Simulation summary

Se2SiTa in P63/mmc, hexagonal
functional: r2SCAN
density of states N(E) averaged over approximately E_F ± 0.2 eV: 0.345 states/eV per atom
G_VRH: 36.96 GPa
Hill-averaged Young's modulus: 94.38 GPa
C11: 143.0 GPa
C12: 37.46 GPa
C13: 20.69 GPa

Co5NiPt2 in R3m, rhombohedral
functional: PBEsol
density of states N(E) averaged over approximately E_F ± 0.2 eV: 1.054 states/eV per atom
near-E_F spin polarization: -68.80 %
maximum site-projected spin moment: 1.813 μB

LaRhNiSnSb in P4/nmm, -2% biaxial strain in the (100) plane
functional: r2SCAN
density of states N(E) averaged over approximately E_F ± 0.2 eV: 0.610 states/eV per atom
total energy per atom referenced to zero strain: 11.27 meV atom⁻¹
average in-plane stress (tensile positive): -4.441 GPa

HfTa3 in Fm-3m, cubic
functional: r2SCAN
density of states N(E) averaged over approximately E_F ± 0.2 eV: 1.441 states/eV per atom
avg. Fermi velocity v_F: 4.831 10⁵ m/s

Lu4NO3 in Pm-3m, cubic, with the lattice vectors of Sc4NO3
functional: LDA
density of states N(E) averaged over approximately E_F ± 0.2 eV: 0.225 states/eV per atom

AsBa2SbSi in P21/m, monoclinic
functional: r²SCAN+rVV10
remark: doubtful
density of states N(E) averaged over approximately E_F ± 0.2 eV: 0.162 states/eV per atom

CaFe4Ge4La in P4/mmm, tetragonal, with the lattice vectors of CaLaRu4Ge4
functional: optB86b-vdW+SOC
density of states N(E) averaged over approximately E_F ± 0.2 eV: 0.719 states/eV per atom

Ga2In in I4/mmm, tetragonal, under uniaxial strain of +3% in the [100] direction, other dimensions fixed
functional: MS-B86bl
remark: doubtful: the k-mesh, or the interpolation on it, may be too coarse
density of states N(E) averaged over approximately E_F ± 0.2 eV: 0.380 states/eV per atom
avg. Fermi velocity v_F: 11.88 10⁵ m/s

Ag8Li in P-3m1, trigonal, under uniaxial strain of -2.25% in the [0001] direction, other dimensions fixed
functional: PBEsol
density of states N(E) averaged over approximately E_F ± 0.2 eV: 0.268 states/eV per atom
total energy per atom referenced to zero strain: 4.597 meV atom⁻¹
uniaxial stress (tension positive): -3.911 GPa

As2FeHf4Zr2 in Amm2, orthorhombic, -1% [010] uniaxial strain
functional: r²SCAN+SOC
density of states N(E) averaged over approximately E_F ± 0.2 eV: 0.800 states/eV per atom

Ba2Au3Se2Te2 in I4/mmm
functional: HSE06
density of states N(E) averaged over approximately E_F ± 0.2 eV: 0.167 states/eV per atom

Cu4NiRh5 in P3m1, trigonal
functional: r2SCAN
density of states N(E) averaged over approximately E_F ± 0.2 eV: 1.293 states/eV per atom

OVZr3 in Cmcm, orthorhombic, ferromagnetic (001) sheets with alternating magnetization
functional: r2SCAN
density of states N(E) averaged over approximately E_F ± 0.2 eV: 0.642 states/eV per atom
maximum site-projected spin moment: 1.859 μB
energy difference E − E_FM (reference initialized as FM): 78.85 meV per V atom

Al2As3In2N in Cmmm, orthorhombic
functional: PBEsol+D3
density of states N(E) averaged over approximately E_F ± 0.2 eV: 0.381 states/eV per atom

I6NbZr in P-31m, trigonal, with the lattice vectors of ZrVI6
functional: rev-vdW-DF2
remark: doubtful: a missing or small moment may come from starting with too little spin, or none
density of states N(E) averaged over approximately E_F ± 0.2 eV: 1.094 states/eV per atom

fcc ruthenium metal
functional: PBEsol
density of states N(E) averaged over approximately E_F ± 0.2 eV: 1.040 states/eV per atom
avg. Fermi velocity v_F: 6.962 10⁵ m/s
G_VRH: 208.4 GPa
Hill-averaged Young's modulus: 520.3 GPa
C11: 527.6 GPa
C12: 253.4 GPa
experiment: Ru (P63/mmc): Young's modulus 414 GPa (static); Ru (hcp, P63/mmc): shear modulus 173 GPa

AlCuTi2 in Pmmm, orthorhombic, biaxially strained by +3% in the (001) plane, cell otherwise fixed
functional: PBEsol
density of states N(E) averaged over approximately E_F ± 0.2 eV: 0.878 states/eV per atom
total energy per atom referenced to zero strain: 22.40 meV atom⁻¹
average in-plane stress (tensile positive): 7.825 GPa

Co4Mn3 in I4/mmm, tetragonal
functional: PBEsol
density of states N(E) averaged over approximately E_F ± 0.2 eV: 1.178 states/eV per atom
near-E_F spin polarization: 29.52 %
maximum site-projected spin moment: 2.732 μB

MoPd7 in I4/mmm, tetragonal, (100) biaxial strain, ε = -0.75%
functional: OFR2
density of states N(E) averaged over approximately E_F ± 0.2 eV: 0.912 states/eV per atom

AuInNi2 in P4/mmm, tetragonal, (100) biaxial strain, ε = +1.5%
functional: LAK
density of states N(E) averaged over approximately E_F ± 0.2 eV: 0.319 states/eV per atom
avg. Fermi velocity v_F: 3.780 10⁵ m/s

AgCa4N2Sn in Amm2, orthorhombic, +2.4% [001] uniaxial strain
functional: PBEsol
density of states N(E) averaged over approximately E_F ± 0.2 eV: 0.301 states/eV per atom
total energy per atom referenced to zero strain: 2.199 meV atom⁻¹
uniaxial stress (tension positive): 1.437 GPa

ScFeC2 in Amm2, on the lattice of ErFeC2
functional: PBEsol
density of states N(E) averaged over approximately E_F ± 0.2 eV: 0.610 states/eV per atom
avg. Fermi velocity v_F: 2.110 10⁵ m/s
near-E_F spin polarization: -9.11 %
G_VRH: 56.02 GPa
Hill-averaged Young's modulus: 145.4 GPa
maximum site-projected spin moment: 0.641 μB

C2InMgZr4 in P-6m2, hexagonal
functional: vdW-DF-cx
density of states N(E) averaged over approximately E_F ± 0.2 eV: 0.615 states/eV per atom

HfNiSi2 in Cmcm
functional: r2SCAN
density of states N(E) averaged over approximately E_F ± 0.2 eV: 0.176 states/eV per atom
G_VRH: 83.35 GPa
Hill-averaged Young's modulus: 215.7 GPa
VRH Poisson's ratio: 0.294
polycrystalline longitudinal sound velocity: 5.782 km/s
polycrystalline shear wave velocity: 3.122 km/s

Au3Mg4 in I4/mmm, tetragonal
functional: PBEsol
density of states N(E) averaged over approximately E_F ± 0.2 eV: 0.312 states/eV per atom

Ta7Nb in Pmmm
functional: MS-B86bl
density of states N(E) averaged over approximately E_F ± 0.2 eV: 1.370 states/eV per atom

CdHg2Te3 in F222, orthorhombic
functional: optPBE-vdW
density of states N(E) averaged over approximately E_F ± 0.2 eV: 0.401 states/eV per atom

TaU2 in I4/mmm, tetragonal
functional: optPBE-vdW
density of states N(E) averaged over approximately E_F ± 0.2 eV: 2.385 states/eV per atom
avg. Fermi velocity v_F: 1.997 10⁵ m/s

FePtSe in P-3m1, trigonal, with the lattice vectors of FeNiSe
functional: HSE06+D3(BJ)
density of states N(E) averaged over approximately E_F ± 0.2 eV: 0.349 states/eV per atom
near-E_F spin polarization: 20.75 %
maximum site-projected spin moment: 3.197 μB

NbSe6W2 in Cm, monoclinic
functional: rev-vdW-DF2
density of states N(E) averaged over approximately E_F ± 0.2 eV: 0.426 states/eV per atom

Co4Pd in R-3m, rhombohedral, spin polarisation off
functional: PBEsol
density of states N(E) averaged over approximately E_F ± 0.2 eV: 2.403 states/eV per atom

Co3Pd2Si5 in P4/mmm, tetragonal, with the lattice vectors of Co3Ni2Si5
functional: r2SCAN
density of states N(E) averaged over approximately E_F ± 0.2 eV: 0.572 states/eV per atom
G_VRH: 63.28 GPa
Hill-averaged Young's modulus: 178.3 GPa
C11: 364.2 GPa
C12: 290.4 GPa
C13: 310.6 GPa